First-principles data

GGA-PBE predicts that a neutral missing gallium atom in GaP (32-atom supercell, P-rich conditions) has a formation enthalpy of 3.49 eV. HSE06@PBE gives a two-dimensional crystal of InGa2Se2S an ionization energy of 6.30 eV. GGA-PBEsol predicts that YAlO3 (R-3c) (remark: doubtful: it includes the strain energy of another functional's geometry) has a formation energy from the elements of -3.41 eV atom⁻¹. In the lab, YAlO3 (perovskite, Pnma) shows a formation enthalpy of -1813.4 kJ/mol (298 K). PBE+D3 predicts that Bi3SbSeTe5(010) (Cm) (t_film = 4.3 Å) has a calculated minimum direct band gap of 1.472 eV. PBE+D3(BJ) predicts that PbSb2O6-type CaSb2O6(11-20) (P-31m) (t_film = 8.0 Å) has an ionization energy of 6.89 eV. GGA-PBEsol gives ordered AlP0.2As0.8(100) (Imm2) (t_film = 8.0 Å) an electron affinity of 4.32 eV. GGA-PBE gives the (0001) surface of WRh3 (P63/mmc) (4.4 Å film) a surface formation energy of 2.27 J m⁻². DFT-LDA gives ordered Ta1.5Nb0.5CrC3 (Pmm2) (remark: doubtful) a magnetic moment per atom of 0.33 μ_B/atom. SevenNet-0 (machine-learned potential) gives a substitutional cadmium impurity at the gallium site in SrGaAl2As (P3m1) (1/6 substitution) an energy of substitution of 0.83 eV. LAK predicts that MgSn2O3(010) (P21/m) (t_film = 8.0 Å) (remark: doubtful: it includes the strain energy of another functional's geometry) has a surface formation energy of 0.61 J m⁻². MACE-MPA-0 (machine-learned potential) gives ordered Al0.125In0.5Ga0.375N (P-4) an elastic constant C44 of 90.82 GPa, a max. Γ phonon freq. (computed cell) of 679.5 cm^-1, a formation energy referenced to the P-4 phases of In5Ga3N8 and Al5Ga3N8 of 13.45 meV per atom, a Poisson's ratio νH in the Hill approximation of 0.294, an empirical-model Hv of 9.551 GPa and a speed of sound (longitudinal, polycrystalline) of 5.921 km/s. GGA-PBEsol gives the (110) surface of argutite (GeO2) (t_film = 15.7 Å) an average nearest-neighbor distance of 1.860 Å, a film thickness measured between the outermost atomic centers of 15.06 Å and a minimum distance between any two atoms of 1.802 Å.